First-principles data

Ni2AgTe3 (P-3m1) | TM | density of states within about 0.4 eV of the Fermi level 0.347 states/eV per atom
titanium niobium silicide TiNbSi (P-62m), (10-10) slab, 11.7 Å slab | HSE06 | density of states within about 0.2 eV of the Fermi level 0.555 states/eV per atom
Ti2Rh3Cu (P-3m1), neutral Rh vacancy (next to 3 Cu, 6 Rh and 5 Ti), 36-atom cell | HSE06 | density of states within about 0.4 eV of the Fermi level 0.269 states/eV per atom
Hf5Bi4 intermetallic (I4/m) | HSE06 | density of states within about 0.2 eV of the Fermi level 0.757 states/eV per atom